Calculated properties

[r2SCAN] Ag2SrGe2 (space group I4/mmm, no. 139): electric field gradient V_zz at Sr = 1.62 ×10²¹ V/m², η_Q(Sr) = 0.00, unsigned quadrupole coupling constant (QCC) of Sr = 11.9 MHz, highest pure quadrupole resonance frequency of strontium = 1.99 MHz, electric field gradient V_zz at Ag = -0.68 ×10²¹ V/m², η_Q(Ag) = 0.00
[r2SCAN+rVV10] C16H12CoN2O6 (space group P21/c): K/μ = 2.52, longitudinal sound velocity = 4.50 km s⁻¹, shear sound velocity = 2.29 km s⁻¹, average acoustic velocity = 2.57 km s⁻¹, Debye temperature = 357 K, glass limit of κ_lat = 1.1 W/(m·K)
[r2SCAN+rVV10] InTiPSe5 (space group C2/m): average net Bader charge per In atom = 0.68 e, average net Bader charge per Ti atom = 1.71 e, average net Bader charge per P atom = 0.51 e, average net Bader charge per Se atom = -0.58 e
[r2SCAN] Al2S3 (space group Cc, no. 9): hole effective mass at 5° from the c* axis = 1.3 m_0, effective mass of holes at 5° to the a-axis = 6.0 m_0, effective mass of holes in the b direction = 13 m_0
[HSE06] K2Cd2TeO6 (space group C2/m): theoretical smallest direct band-gap energy E_g,dir = 3.40 eV, theoretical E_g^SOC = 3.36 eV, theoretical minimum direct band gap with spin-orbit coupling = 3.40 eV
[r2SCAN+rVV10] Ag5MnCl12 (space group C2/m): average net Bader charge per Ag atom = 0.77 e, average net Bader charge per Mn atom = 1.63 e, average net Bader charge per Cl atom = -0.46 e
[r2SCAN+rVV10] BiTbCl6 (space group C2, no. 5): E_form = -1.94 eV atom⁻¹
[r2SCAN+rVV10] Rb3USe4 (space group P2/c): theoretical smallest direct band-gap energy E_g,dir = 1.22 eV, theoretical E_g^SOC = 1.02 eV